DFT results

We ran HSE06 ΔSCF on r²SCAN+rVV10 geometries on a C atom (bonded to 3 H and Si; one of 3 alike) of intact adsorbed SiMe3(NMe2) on bare GaN(10-10) surface (θ = 1.01 nm⁻²) (remark: not checked against measurements; at best metastable, as a reacted form is lower) and found that its shift in carbon 1s binding energy from its value for C bonded to 3 H and one Si in N,N-dimethyltrimethylsilylamine vapour is -0.33 eV. When N diffusion along the coincidence interface of Cu(111) with Ru(0001) (coincidence lattice with 13:12 surface cells, θ = 16.1°, ε(Ru) = -2.7%, -2.7%) is calculated with RPBE (remark: the same calculation in r2SCAN missed its lab check; an idealized interface), the excess energy of N on an interstitial site over the most favorable N configuration there is 0.00 eV. We ran PBEsol on HSE06 geometries on Lu on the Hf site complexed with Y on the Hf site (Lu_Hf–Y_Hf) in m-HfO2 (charge -1, spin 1/2, about C1 symmetry, nucleus: O with 2 Hf at 2.00 to 2.09 Å and 1 Lu at 2.16 Å, 2.78 Å from the atom with the most spin) (remark: this charge is never the stable one) and found that its ¹⁷O Fermi contact term is -6.82 MHz, its ¹⁷O dipolar hyperfine coupling T (A∥ = a_iso + 2T) is -10.1 MHz, its ¹⁷O quadrupole coupling constant is 1.28 MHz and its Voronoi atomic spin population ρ is 0.064 electrons. When the reaction Ir(MeCp)(cod)* → Ir(cod)* + (MeCp)* on Ir(100) (cod: 1,5-cyclooctadiene) is calculated with optB88-vdW//rev-vdW-DF2 (remark: this method puts whole depositions too far uphill), the reaction energy relative to isolated adsorbed species, without coadsorbate interactions is -4.00 eV. When Si:Zn (Fd-3m, 3.12 at.% substitutional, N_Zn = 1.5×10²¹ cm⁻³) (non-SOC calculation, ordered array of neutral impurities, host at its undoped r2SCAN lattice constants) is calculated with HSE06 on r²SCAN geometries (remark: not checked against measurements), the free-hole density normalized to the dopant density (p/N_dop) is 2 and the calculated band gap Eg of the undoped host is 1.142 eV. When Sr on the Hf site (Sr_Hf) in ordered Hf0.5Zr0.5O2 in #7 (polar orthorhombic phase, Hf and Zr in alternate (001) planes, charge -1, spin 1/2, about C1 symmetry, nucleus: Hf with 7 O at 2.03 to 2.26 Å, 2.08 Å from the atom with the most spin) is calculated with r²SCAN on HSE06 geometries (remark: this charge is never the stable one; the isotropic part lacks core polarization), the isotropic hyperfine coupling constant of ¹⁷⁷Hf is -22.8 MHz and the ¹⁷⁷Hf dipolar HFC A_dip (A∥ = A_iso + 2A_dip) is -0.79 MHz. When Sb on Si's site in RuSi in Pm-3m is calculated with RPBE on r²SCAN geometries (remark: not checked against measurements), the heat of solution of antimony (references: bulk Sb and bulk Si) is 2.82 eV. When a single Ti atom adsorbed on clean ZrN(100) is calculated with transition-state theory on rev-vdW-DF2 with r²SCAN+rVV10's prefactor (remark: the same calculation in r2SCAN+rVV10 missed its lab check on barriers; the program warned about an electronic state), the per-path rate constant for hopping in the lowest-barrier direction at 25 °C is 0.0042 s⁻¹, the per-path rate constant for hopping in the lowest-barrier direction at 100 °C is 4.1 s⁻¹, the per-path rate constant for hopping in the lowest-barrier direction at 250 °C is 10000 s⁻¹ and the per-path rate constant for hopping in the lowest-barrier direction at 400 °C is 790000 s⁻¹. We ran r²SCAN with semicore states on a Ga atom (bonded to 4 O at 1.82 to 1.90 Å) (the lower in coupling of 2 such) in amorphous-phase Ga2O3 (quenched sample no. 8, free of defects) (remark: such values missed their lab check; a learned potential made the glass; the sign means little, as η is near 1) and found that its nuclear quadrupole coupling constant C_Q of ⁷¹Ga is -17.6 MHz. We ran rev-vdW-DF2 on the band of the O-H stretch of hydrogen-bonded OH bonded to Si (11 modes per cell) at the reacting site before the step O-H* + HfCl4 → O-HfCl3* + HCl on OH/4H-SiC(0001) (1 ML, Si on-top sites) (cell covering 1.0 square nanometres) (remark: not checked against measurements; an idealized termination) and found that its IR band intensity per simulation cell (electric field along the surface normal) is 110 km/mol. We ran r²SCAN molecular dynamics on the recoil ejection of N from the surface of AlN(10-10) with one OH on each top Al and one H on each top N (N atom 3.08 Å below the topmost atom, with 4 N-Al bonds to the surface, recoil along the outward surface normal, 0.93 nm² cell, 0 K) (remark: not checked against measurements; it probably has to squeeze past another atom) and found that its minimum recoil kinetic energy needed to escape the surface is 18.9 eV and its recoil threshold in units of the frozen-atom removal energy is 1.60. When N-doped CdTe (F-43m, 4.5×10²⁰ cm⁻³, 3.12% of Te sites substituted) (periodic impurity array (q = 0), undoped r2SCAN+rVV10 latt. params., w/o SOC) is calculated with TASK on r²SCAN geometries (remark: not checked against measurements), the rigid-band EV − EF of the undoped host at the same hole density is 0.127 eV and the Fermi-level density of states N(EF) for the same number of holes in rigid host bands is 5.4e+21 per eV per cm³.